Calculated properties

The vacancy-aluminum pair (Vac_O–Al_Zr) in m-O2Zr (charge +1, on the O site with 3 Zr at 2.05 to 2.16 Å) was studied in r²SCAN (remark: such values missed their lab check, which had only other elements), where its Zr 3d initial-state CLS (binding-energy scale, perfect-crystal reference) of one atom at a distance of 3.1 Å from the defect centre equals 0.04 eV, its Zr 3d initial-state CLS (binding-energy scale, perfect-crystal reference) of one atom at a distance of 3.2 Å from the defect centre equals 0.19 eV, its Zr 3d initial-state CLS (binding-energy scale, perfect-crystal reference) of one atom at a distance of 3.3 Å from the defect centre equals 0.33 eV and its Zr 3d initial-state CLS (binding-energy scale, perfect-crystal reference) of one atom at a distance of 5.8 Å from the defect centre equals 0.39 eV.